Simulation summary

compound & space group & functional & ΔE$_{f}$ [eV per atom] \\
\hline
Mo$_{3}$O$_{2}$S$_{7}$ & Amm2 & r²SCAN+D4 & -1.0 \\
LaSnSb$_{2}$ & P4/nmm & r2SCAN & -0.6 \\